harmonic transition-state theory on r²SCAN+rVV10//rev-vdW-DF2 gives Si3H8* → SiH3SiH2SiH2* + H* on O-precovered, Si-terminated tetragonal WSi2(112) (12.9 O/nm²) (slab area 1.24 × 10⁻¹⁴ cm² per cell) (remark: the same calculation in rev-vdW-DF2 missed its lab check on clean surfaces' barriers; the surface itself rearranges; it may split as it lands; may include a further rebuilding of the surface) a log10(kf/s⁻¹) at 200 °C of 0.6, a log10(kf/s⁻¹) at 300 °C of 2.7 and a log10(kf/s⁻¹) at 400 °C of 4.2. harmonic transition-state theory on rev-vdW-DF2 gives the reaction N2H4* → NH2NH* + H* on Ru(0001) precovered with 3.1 Me-amd per nm² (1.59 nm² cell, Me-amd: N,N'-dimethylacetamidinate) (remark: this method missed its lab check on clean surfaces' barriers) a log10(kf/s⁻¹) at 200 °C of 7.3, a log10(kf/s⁻¹) at 300 °C of 8.3, a log10(kf/s⁻¹) at 400 °C of 9.0 and a base-10 logarithm of the per-site reverse rate constant in s⁻¹ at 300 °C and unit coverages of 0.1. harmonic transition-state theory on optB88-vdW//rev-vdW-DF2 predicts that the reaction Rh(EtCp)(chd)* → Rh(cyclo[CH2CHCHCHCHCH])(EtCp)* + H* on Rh(111) precovered with 10.2 H per nm² (1.57 nm² cell, chd: 1,3-cyclohexadiene) (remark: the same calculation in rev-vdW-DF2 missed its lab check on clean surfaces' barriers; may be too fast, as any rise to the separated fragments isn't counted) has a log10(kf/s⁻¹) at 200 °C of 6.2, a log10(kf/s⁻¹) at 300 °C of 7.3 and a log10(kf/s⁻¹) at 400 °C of 8.2. harmonic transition-state theory on r²SCAN+rVV10//rev-vdW-DF2 predicts that the loss of one H atom from adsorbed CH3NC(CH3)NCH2 to the Co/Si-terminated CoSi2(110) surface, leaving CH3NC(CH3)NCH* and H* (remark: the same calculation in rev-vdW-DF2 missed its lab check on barriers) has a log10(kf/s⁻¹) at 200 °C of 5.4, a log10(kf/s⁻¹) at 300 °C of 6.8, a log10(kf/s⁻¹) at 400 °C of 7.7, a base-10 logarithm of the per-site reverse rate constant in s⁻¹ at 300 °C and unit coverages of 10.2 and a log10 of the reactive sticking probability at 300 °C of 0.0.